| Formula | Symmetry | Case | Method | Remark | Result | observed |
|---|---|---|---|---|---|---|
| orthorhombic GaAl₂P₃ | #44 | (100) surface, 5.8 Å slab | r2SCAN | doubtful: it includes the strain energy of another functional's geometry | surface energy γ 1.06 J/m^2 | - |
| trigonal InGa₃Al₂N₆ | #156 | neutral Al_{Ga} (site 1 of 3), 36-atom supercell, referenced to the pure elements | PET-MAD-S 1.6+D3(BJ) (machine-learned potential) | - | energy of formation -1.88 eV | - |
| HfTiO4 | P21/m | neutral O vacancy (2-fold site), 24-atom cell, from the pure elements | SevenNet-l3i5 (machine-learned potential) | doubtful: it relaxed to a cell whose proportions differ from the given one's by over 8% | energy of formation 5.00 eV | - |
| L10 NiCu | - | - | PBE | - | ΔHf 0.05 eV/atom | - |
| C54 titanium disilicide | #70 | - | MS2 | - | near-Fermi-level density of states (DOS, window half-width ≈ 0.2 eV) 0.345 states/eV per atom | - |
| BeGeAs2 | R3m | (11-20) surface, 3.8 Å film | SevenNet-l3i5 (machine-learned potential) | - | surface energy γ 0.55 J/m^2 | - |
| TiMoN | P3m1 | - | PET-OMat-S (machine-learned potential) | - | volume 12.3 Å³/atom | - |
| wurtzite AlP | P63mc | (11-20) surface, 3.9 Å film | PBE0@PBE | - | ionisation energy 6.85 eV | - |
| GeSi2 | Imm2 | neutral H interstitial, 30-atom cell, Si-rich | SCAN | doubtful: it includes the strain energy of another functional's geometry | energy of formation 1.65 eV | - |
| CsCl | Pm-3m | (110) surface, 8.4 Å film | LDA | - | surface energy γ 0.24 J/m^2 | - |
| monoclinic MoWS₄ | #8 | - | LDA | doubtful | average electron effective mass 0.67 mₑ | - |
| monoclinic GeBiSbTe₄ | #11 | free-standing 2D crystal, 2-layer | HSE06@PBE | - | calculated minimum direct energy gap 0.799 eV | bulk GeBiSbTe4 (trigonal, R-3m): band gap = 0.2 eV |
| In3Ga3S3TeSe2 | - | sheet | PBE | - | calculated band gap 2.00 eV | - |
| trigonal HfNb₃Al₂C₂ | #156 | Ta_{Nb} (site 2 of 3), 1-in-12 replacement | PBE | - | a 3.148 Å; lattice constant c 14.08 Å; mean distance between the dopant and its 3 nearest neighbours 2.179 Å; relative change in mean atomic volume -0.072 % | - |
| rhombohedral AlBAs₂ | #160 | (112̄0) surface, 9.2 Å slab | PBE | - | calculated minimum direct energy gap 0.866 eV | - |
| hexagonal Y₃ScB₈ | #191 | - | LDA | doubtful: it includes the strain energy of another functional's geometry | mixing enthalpy with respect to P6/mmm YB₂ and P6/mmm ScB₂ 21.48 meV per atom | - |
| trigonal In₂SeS | #156 | - | GLLB-SC | - | average electron effective mass 0.14 mₑ | - |
| Al₃BP₄ | - | free-standing 2D crystal | PBEsol | - | ionisation energy 5.36 eV | - |
| trigonal In₂GaSb₃ | #156 | - | LDA | doubtful | near-Fermi-level density of states (DOS, window half-width ≈ 0.4 eV) 0.053 states/eV per atom | - |
| rhombohedral Zr₃Si₃N₈ | #146 | - | PBEsol | - | direction-averaged hole mass mh (harmonic mean) 1.481 mₑ; VRH shear modulus G 72.26 GPa; Young's modulus (Voigt–Reuss–Hill average) 188.3 GPa; elastic stiffness coefficient c11 250.6 GPa; elastic stiffness coefficient c12 118.5 GPa; elastic stiffness coefficient c13 87.62 GPa | - |
| LaSi2NbO8 | I-4m2 | (100) surface, 3.5 Å film | WC | doubtful: it includes the strain energy of another functional's geometry | surface energy γ 0.90 J/m^2 | - |
| HfZr2GeSi2N8 | Pm | - | PBE | - | volume 14.1 Å³/atom | - |
| Ba2AlAs | Amm2 | (010) surface, 12.7 Å film | PBEsol | - | work function Φ 2.86 eV | - |
| C14 HfAl₂ | #194 | neutral V_{Hf}, Al-rich limit, 36-atom supercell | PBE | - | energy of formation 1.48 eV | - |
| trigonal GaAlN₂ | #156 | (112̄0) surface, 7.9 Å slab | SevenNet-0 (machine-learned potential) | - | surface energy γ 1.91 J/m^2 | - |
| tetragonal Zr₂CN | #123 | (110) surface, 7.0 Å slab | PBE | - | surface energy γ 1.46 J/m^2 | - |
| NiZnSb | F-43m | (110) surface, 4.1 Å film | PBEsol | - | work function Φ 4.59 eV | - |
| cubic HfTiW₄ | #216 | Nb_{W}, dopant: Nb, 6.25% | r2SCAN | - | near-Fermi-level density of states (DOS, window half-width ≈ 0.4 eV) 0.464 states/eV per atom | - |
| trigonal CdHg₂Se₃ | #156 | Ag_{Hg} (site 1 of 2), 1-in-8 replacement | HSE06 | doubtful | net μ_spin per cell 0.000 μ_B; max. atomic spin moment ms 0.000 μ_B | - |
| orthorhombic K₃LiGe₄ | #62 | Sr_{K} (16-fold site), 1-in-12 replacement | PBE | doubtful: it includes the strain energy of another functional's geometry | ΔE_sub 0.15 eV | - |
| monoclinic BiSbSeTe₂ | #12 | free-standing 2D crystal, 1-layer | rSCAN | - | E_vac − E_CBM 4.32 eV | - |
| Ti2Ag | I4/mmm | (110) surface, 4.0 Å film | LDA | - | calculated band gap 0.00 eV | - |